Within TASK, a C dangling bond (backed by three C, a C on a Si site of the top layer) with P in place of the C near the interface of SiO2 on the polar faces of 4H-SiC (model 4) (1.1 Å from the SiO₂/4H-SiC(0001) Si-face interface (interface 1), on the 4H-SiC side) (remark: one site in one model; one charge is only metastable; the same calculation in HSE06 missed its lab check) is found to have a (+2/+1) charge transition level above the VBM of 4H-SiC of -0.44 eV.